We ran HSE06 + SOC on n-type carriers in tetragonal Cs₂In₃ [I4/mmm] and found that its S (600 K, doping 1e+18 cm⁻³) is -160 μV K⁻¹, its S (600 K, doping 1e+19 cm⁻³) is -186 μV K⁻¹, its S (600 K, doping 1e+20 cm⁻³) is -97 μV K⁻¹ and its S (600 K, doping 1e+21 cm⁻³) is -46 μV K⁻¹.
When valence-band holes in PbFCl-type NdSF is calculated with HSE06, the S (600 K, doping 1e+18 cm⁻³) is 656 μV K⁻¹, the S (600 K, doping 1e+19 cm⁻³) is 458 μV K⁻¹, the S (600 K, doping 1e+20 cm⁻³) is 263 μV K⁻¹ and the S (600 K, doping 1e+21 cm⁻³) is 102 μV K⁻¹.
When holes in Zn3Sb4O6F6 [I-43m] is calculated with r²SCAN + SOC, the S (600 K, doping 1e+18 cm⁻³) is 781 μV K⁻¹, the S (600 K, doping 1e+19 cm⁻³) is 583 μV K⁻¹, the S (600 K, doping 1e+20 cm⁻³) is 384 μV K⁻¹ and the S (600 K, doping 1e+21 cm⁻³) is 186 μV K⁻¹.
When n-type carriers in triclinic PbBi₆O₄(PO₄)₄ [P1̄] is calculated with HSE06 + SOC, the S (600 K, doping 1e+18 cm⁻³) is -674 μV K⁻¹, the S (600 K, doping 1e+19 cm⁻³) is -475 μV K⁻¹, the S (600 K, doping 1e+20 cm⁻³) is -279 μV K⁻¹ and the S (600 K, doping 1e+21 cm⁻³) is -93 μV K⁻¹.